DFT results

Crystal	Space group	Theory	Result
Ni2Sc5Sb	I4/mcm, No. 140	r²SCAN	shear modulus 24.3 GPa; Young's modulus 66.2 GPa; Poisson ratio 0.36; density 4.86 g/cm³; hydrostatic bulk modulus 79.8 GPa; universal anisotropy index 1.9
AuCs6H3F2	C2/m, No. 12	r2SCAN+rVV10	electrons per atom (filled shells, F 2p) 5.8; band centre from the valence band top (filled shells, F 2p) -3.23 eV
VCdO3F	P21/m, No. 11	r²SCAN	calculated band gap 2.9 eV
CaSr5Se6	C2/m, No. 12	r2SCAN+rVV10	elastic constant (C46) 11.5 GPa